Calculated properties

Task: estimate the binary-encounter-Bethe (BEB) theory on Hartree-Fock orbitals with an ωB97M-V threshold result for gaseous GaCl(NEt2) (name: chloro(diethylamido)gallium) (remark: this method missed its lab check).
Answer: peak total electron-impact ionization cross section 18.6 Å²

Q: What does binary-encounter-Bethe (BEB) theory on G0W0 levels//ωB97X-D3(BJ) give for gaseous AgF2 (name: silver difluoride) (remark: not checked against measurements)?
A: The peak total electron-impact ionization cross section is 7.51 Å² and the electron energy at the peak of the ionization cross section is 108 eV.

Task: estimate the binary-encounter-Bethe (BEB) theory on Hartree-Fock orbitals with an ωB97M-V threshold result for gaseous AlMe2(OCH2CF3) (name: dimethyl(2,2,2-trifluoroethoxo)aluminium) (remark: this method missed its lab check).
Answer: peak total electron-impact ionization cross section 15.8 Å²

Task: estimate the binary-encounter-Bethe (BEB) theory on G0W0 levels//ωB97X-D3(BJ) result for gaseous ReCl2 (name: rhenium dichloride) (remark: not checked against measurements).
Answer: peak total electron-impact ionization cross section 12.8 Å² and electron energy at the peak of the ionization cross section 67 eV

Q: What does binary-encounter-Bethe (BEB) theory on G0W0 levels//ωB97X-D3(BJ) give for gaseous InH(NH2) (name: amidohydridoindium) (remark: this method missed its lab check)?
A: The peak total electron-impact ionization cross section is 8.11 Å².

Q: What does binary-encounter-Bethe (BEB) theory on Hartree-Fock orbitals with an ωB97M-V threshold give for gaseous Ga(dmae) (name: (2-dimethylaminoethoxo)gallium) (remark: this method missed its lab check)?
A: The peak total electron-impact ionization cross section is 16.7 Å².

Q: What does binary-encounter-Bethe (BEB) theory on Hartree-Fock orbitals with an ωB97M-V threshold give for gaseous AlCl2(OSiMe3) (name: dichloro(trimethylsiloxo)aluminium) (remark: this method missed its lab check)?
A: The peak total electron-impact ionization cross section is 21.1 Å².

Task: estimate the binary-encounter-Bethe (BEB) theory on G0W0 levels//ωB97X-D3(BJ) result for gaseous COF2 (name: carbonyl fluoride) (remark: this method missed its lab check).
Answer: peak total electron-impact ionization cross section 5.10 Å²

Q: What does binary-encounter-Bethe (BEB) theory on G0W0 levels//ωB97X-D3(BJ) give for gaseous GeH3F (name: fluorogermane) (remark: this method missed its lab check)?
A: The peak total electron-impact ionization cross section is 5.29 Å².

Task: estimate the binary-encounter-Bethe (BEB) theory on G0W0 levels//ωB97X-D3(BJ) result for gaseous MoCl3(NEtMe) (name: trichloro(ethylmethylamido)molybdenum) (remark: not checked against measurements).
Answer: peak total electron-impact ionization cross section 26.8 Å² and electron energy at the peak of the ionization cross section 70 eV

Q: What does binary-encounter-Bethe (BEB) theory on G0W0 levels//ωB97X-D3(BJ) give for gaseous AlEtCl (name: chloro(ethyl)aluminium) (remark: this method missed its lab check)?
A: The peak total electron-impact ionization cross section is 13.1 Å².

Q: What does binary-encounter-Bethe (BEB) theory on G0W0 levels//ωB97X-D3(BJ) give for gaseous GaCl(NH3) (name: amminechlorogallium) (remark: this method missed its lab check)?
A: The peak total electron-impact ionization cross section is 10.7 Å².

Q: What does binary-encounter-Bethe (BEB) theory on G0W0 levels//ωB97X-D3(BJ) give for gaseous Si(CH2tBu)(OMe)3 (name: trimethoxy(neopentyl)silane) (remark: this method missed its lab check)?
A: The peak total electron-impact ionization cross section is 31.9 Å².

Task: estimate the binary-encounter-Bethe (BEB) theory on G0W0 levels//ωB97X-D3(BJ) result for gaseous VCl3(NCO) (name: trichloro(isocyanato)vanadium) (remark: not checked against measurements).
Answer: peak total electron-impact ionization cross section 17.6 Å² and electron energy at the peak of the ionization cross section 78 eV

Task: estimate the binary-encounter-Bethe (BEB) theory on G0W0 levels//ωB97X-D3(BJ) result for gaseous SiCl2(NCO) (name: dichloro(isocyanato)silicon) (remark: this method missed its lab check).
Answer: peak total electron-impact ionization cross section 13.8 Å²

Task: estimate the binary-encounter-Bethe (BEB) theory on G0W0 levels//ωB97X-D3(BJ) result for gaseous AlH2(NMe3) (name: dihydrido(trimethylamine)aluminium) (remark: this method missed its lab check).
Answer: peak total electron-impact ionization cross section 15.9 Å²